| crystal | case | functional | remark | segregation energy relative to the film midplane, with E_seg < 0 meaning segregation is favourable [eV per Sm] |
|---|---|---|---|---|
| unsupported (-111) nanosheet comprising 6 cationic layers of m-Hf0.5Zr0.5O2 (P21/c) | alternate hafnium and zirconium planes, bare faces, 2 samarium in place of hafnium and 1 oxygen vacancy per 44 Å² cell, dopants in the first cation layer from the surface | r²SCAN on r²SCAN+rVV10 geometries | the same calculation in r2SCAN+rVV10 missed its lab check | -1.247 |